* rock-salt sodium fluoride, (001) surface, 11.4 Å thick: WC (remark: doubtful: it includes the strain energy of another functional's geometry) surface formation energy 0.25 J/m²
* ordered In0.2Ga0.4Al0.4As in Cm, (010) surface, 6.2 Å thick: DFT-PBE electron affinity (EA) 4.70 eV
* α-iron, (001) surface, 4.3 Å thick: DFT-PBE work function 3.82 eV [observed: work function = 4.68 eV (bcc, single crystal, (001) face)]
* ordered MgS0.25Te0.75 in P3m1, Bi at the Te position (site 2 of 3), 1/12 substitution: hybrid DFT (HSE06) calculated occupied-unoccupied gap 0.000 eV
* Nb1 Re1 Si4 in P-1: DFT-PBE DOS near EF (about ±0.4 eV) 0.207 states/eV per atom
* Al1 La2 Pt3 in R-3m: DFT-PBEsol DOS near EF (about ±0.4 eV) 0.624 states/eV per atom, energy of mixing ΔE_mix (reference states: LaAl2 and LaPt2, both in space group Fd-3m) -119.2 meV atom⁻¹
* Pt2Mo-type VNi2 in Immm, (110) surface, 10.2 Å film: DFT-PBEsol surface formation energy 2.59 J/m²
* Co1 Ni3 Si8 in Pmmm: DFT (r2SCAN) DOS near EF (about ±0.4 eV) 0.162 states/eV per atom
* In1 Se2 Ta1 in P-6m2, Ga at the In position, 25% Ga-doped: r²SCAN+rVV10 DOS near EF (about ±0.4 eV) 0.366 states/eV per atom
* ordered Zr0.5Ti0.5Si in Pmn21, Hf at the Zr position, 25% Hf-doped: rSCAN DOS near EF (about ±0.4 eV) 0.336 states/eV per atom
* magnesium arsenide in P42/nmc, neutral As vacancy (site 2 of 3), supercell of 40 atoms: hybrid DFT (HSE06) calculated max. energy gap near EF 0.971 eV, calculated occupied-unoccupied gap 0.000 eV [observed: undoped Mg3As2 (cubic, Ia-3): band gap = 2.6 eV]
* Al5 Ga1 N6 in P3m1, Ge at the Al position (site 3 of 5), 1/20 substitution: MACE-MPA-0 (machine-learned potential) ΔE_sub 3.07 eV